1. tetragonal AgInS$_2$, (1 1 0) surface plane, 4.2 Å thin film: HSE06@PBE VBM depth below vacuum 6.87 eV
2. SnSSe [C2/m], nanosheet, number of layers: 1: LDA+SOC VBM depth below vacuum 6.32 eV
3. BaCaF4 [R-3m], (11-20) surface, 4.2 Å film: PW91 VBM depth below vacuum 6.46 eV
4. WSeTe [P6$_3$mc], nanosheet, 2L: DFT-HSE06 (remark: doubtful) VBM depth below vacuum 4.31 eV
5. GaBN$_2$ [P3m1], (11$\bar{2}$0) surface plane, 8.6 Å thin film: DFT-r2SCAN VBM depth below vacuum 5.35 eV
6. SnGeSe4, sheet: DFT (LDA) VBM depth below vacuum 5.98 eV
7. ordered Rb$_{0.5}$Li$_{0.5}$F [C2/c], (0 0 1) surface plane, 7.7 Å thin film: DFT-PBE VBM depth below vacuum 6.04 eV
8. CdHgZn$_3$S$_5$ [R3m], (11$\bar{2}$0) surface plane, 5.9 Å thin film: DFT-r2SCAN VBM depth below vacuum 6.12 eV